DFT results

Formula & Symmetry & Case & Functional & Remark & Substitution energy [eV] \\
\hline
Ta₆Ga₅ & No. 194 & Cd-on-Ga substitution (Cd_Ga) (next to 8 Ta), substituted fraction x = 1/20 & PBEsol & - & 1.8 \\
Ca₄PdAg & No. 124 & Pt-on-Pd substitution (Pt_Pd), substituted fraction x = 1/4 & AM05 & doubtful: it includes the strain energy of another functional's geometry & -0.6 \\
CrGaAl₂ & No. 139 & Sb-on-Cr substitution (Sb_Cr), substituted fraction x = 1/8 & MACE-MPA-0 (machine-learned potential) & - & 2.5 \\
Zr₂BrCl₅ & No. 38 & Te-on-Br substitution (Te_Br), substituted fraction x = 1/4 & HSE06+D3(BJ) & doubtful: it includes the strain energy of another functional's geometry & 1.6 \\
Rb₂LiCdF₆ & No. 225 & Mg-on-Li substitution (Mg_Li), substituted fraction x = 1/4 & LDA & doubtful: it includes the strain energy of another functional's geometry & -5.1 \\
YSiO & No. 166 & Sb-on-Si substitution (Sb_Si), substituted fraction x = 1/14 & r²SCAN & - & 1.2 \\
Hf5Ga2Sb & Fmmm & As substituting for Sb, 1 in 4 & r²SCAN+SOC & doubtful: it includes the strain energy of another functional's geometry & -0.5 \\
MgY₂Te₄ & No. 141 & Bi-on-Te substitution (Bi_Te), substituted fraction x = 1/16 & r²SCAN & - & 2.6 \\
wurtzite aluminum nitride & No. 186 & vanadium-on-Al substitution, substituted fraction x = 1/36 & r²SCAN+rVV10 & doubtful: it includes the strain energy of another functional's geometry & 2.2 \\
Zr₃Pd₄ & No. 148 & Ni-on-Pd substitution (Ni_Pd) (site 2 of 3), substituted fraction x = 1/16 & HSE06 & - & 1.2 \\
ZrIrSn & No. 190 & In-on-Sn substitution (In_Sn), substituted fraction x = 1/12 & PBEsol & - & 0.4 \\
paramelaconite (Cu₄O₃) & - & As-on-O substitution (As_O) (site 1 of 2), substituted fraction x = 1/12 & PBEsol & doubtful: it relaxed to a cell whose proportions differ from the given one's by over 8% & 3.3 \\
Ga₆Al₂N₃As₅ & No. 1 & O-on-N substitution (O_N) (site 2 of 3), substituted fraction x = 1/6 & r²SCAN & doubtful & -2.1 \\
Ca₅Sb₃ & No. 193 & Bi-on-Sb substitution (Bi_Sb), substituted fraction x = 1/12 & PET-MAD-S 1.6 (machine-learned potential) & - & 0.4 \\
La₃Au₃Sb₄ & No. 220 & Ag-on-Au substitution (Ag_Au), substituted fraction x = 1/12 & r²SCAN & - & 0.6 \\
body-centered cubic sodium & - & Bi on a lattice site (Bi_Na), substituted fraction x = 1/32 & PET-OMat-S (machine-learned potential) & - & -0.9 \\
Nb₄O₅ & No. 137 & Ru-on-Nb substitution (Ru_Nb), substituted fraction x = 1/16 & PBEsol & - & 3.5 \\
VMo3Ge5Si3 & Pm & Sn substituting for Ge (site 1 of 5), 1 in 10 & MACE-MPA-0 (machine-learned potential) & - & 0.9 \\
SrAu2Ga2 & Cmme & Al substituting for Ga (5-fold site), 1 in 12 & GAM & doubtful: it includes the strain energy of another functional's geometry & 0.6 \\
Hf₄PdGa & No. 124 & In-on-Pd substitution (In_Pd), substituted fraction x = 1/4 & PBEsol & - & 1.4 \\
Cr₃Ir & No. 223 & Li-on-Ir substitution (Li_Ir), substituted fraction x = 1/8 & MACE-MPA-0 (machine-learned potential) & - & 2.5 \\
Y₃NiIn₂Ga₃ & No. 157 & Al-on-Ga substitution (Al_Ga), substituted fraction x = 1/9 & LDA & doubtful: it includes the strain energy of another functional's geometry & 0.0 \\
La2Ag2O5 & C2/m & Zn substituting for Ag, 1 in 8 & PET-MAD-S 1.6 (machine-learned potential) & - & -2.2 \\
CoPtNi₃Al₅ & No. 99 & Ga-on-Al substitution (Ga_Al) (site 5 of 5), substituted fraction x = 1/20 & PBEsol & - & 0.5 \\
In2Ga4As3Sb3 & P31m & S substituting for As, 1 in 9 & HSE06 & doubtful: it includes the strain energy of another functional's geometry & 0.5 \\
BaCuAs & No. 109 & Sb-on-As substitution (Sb_As), substituted fraction x = 1/10 & PBEsol & - & 0.3 \\
Fr₃Ag₃Sb₂ & No. 166 & Cd-on-Ag substitution (Cd_Ag), substituted fraction x = 1/12 & r²SCAN & doubtful & 0.7 \\
Sr₅As₃ & No. 193 & Si-on-As substitution (Si_As), substituted fraction x = 1/12 & PBEsol & - & 1.9 \\
WMoS₂Te₂ & No. 11 & Bi-on-Mo substitution (Bi_Mo), substituted fraction x = 1/4 & PET-OMat-S (machine-learned potential) & doubtful: it includes the strain energy of another functional's geometry & 3.5 \\
SrCuGe & No. 198 & Pd-on-Cu substitution (Pd_Cu), substituted fraction x = 1/8 & r²SCAN & - & -1.0 \\
Fe₁₁Co₂Pt₂Ni & No. 25 & W-on-Fe substitution (W_Fe) (site 5 of 7), substituted fraction x = 1/22 & PET-OMat-S (machine-learned potential) & doubtful: it relaxed to a cell whose proportions differ from the given one's by over 8% & 0.7 \\
Cd4HgS4Se & P1 & As substituting for S (site 4 of 4), 1 in 12 & optPBE-vdW & doubtful: it includes the strain energy of another functional's geometry & 1.9 \\